DFT results

Calculations on an extra Ta atom in organosilicate glass (SiCOH) with two methyl groups to three Si (charge 0, mean over cells' lowest sites) with DD-PBE0 on r²SCAN geometries (remark: not checked against measurements; the glass is a bond-switching model) yield a solution energy referenced to the isolated Ta atom of -3.16 eV. Calculations on Fe on the Si site (Fe(Si)) in RuSi [Pm-3m, cubic] with PBEsol on r²SCAN geometries (remark: not checked against measurements) yield a dissolution energy of Fe with elemental bulk Fe and Si as reference states of 1.30 eV.